Q: What does r2SCAN+rVV10 give for CrVTe4 (space group P-6m2)?
A: The calculated density is 6.47 g/cm^3, the decomposition energy (negative if stable) is 149 meV per atom, the cohesion energy is 3.43 eV atom⁻¹ and the DOS at the Fermi level is 0.13 per eV per atom.

Q: What does r²SCAN give for CuVN2 (space group Pna2_1)?
A: The calculated density is 5.45 g/cm^3 and the cohesion energy is 5.05 eV atom⁻¹.

Q: What does r²SCAN give for BaSnBi (space group P-6m2) (spin polarisation off)?
A: The calculated density is 6.66 g/cm^3, the cohesion energy is 3.20 eV atom⁻¹ and the DOS at the Fermi level is 0.363 per eV per atom.

Q: What does r²SCAN give for Sc2MoN (space group P4/nmm)?
A: The calculated density is 5.38 g/cm^3, the decomposition energy (negative if stable) is 19 meV per atom, the cohesion energy is 5.70 eV atom⁻¹ and the DOS at the Fermi level is 0.38 per eV per atom.